Computed values

We ran harmonic transition-state theory on rev-vdW-DF2 on SiH2Cl2* → SiHCl2* + H* on Si-terminated C54-TiSi2(111) with 8.8 Br/nm² preadsorbed (1.36 nm² cell) (remark: this method missed its lab check on clean surfaces' barriers; the surface itself rearranges; the layer rearranges into a lower form than its reference; the layer has a lower arrangement that the search missed; counts from the reactant's rearranged layer; the top may be too high, as its layer is in a higher form than the reactant's; the search may have missed a lower arrangement of the layer; may include a further rebuilding of the surface; the layer is metastable) and found that its log10 kf(200 °C) in s⁻¹ is -6.7, its log10 kf(300 °C) in s⁻¹ is -3.5 and its log10 kf(400 °C) in s⁻¹ is -1.2.
We ran r2SCAN+rVV10 on the band of the antisymmetric deformation of GeH3 bonded to Si (2 modes per cell) at the reacting site before the step GeH3* → GeH* + H2(g) (at two bonded surface atoms (Si-GeH3 and Si-H)) on Si(110) slab with H atoms on the remaining surface sites (1.3 nm² cell) (remark: not checked against measurements; this method's intensities are noisy on Si and Ge, and weak ones by twofold or more) and found that its out-of-plane IR intensity per cell is 1.7 km/mol.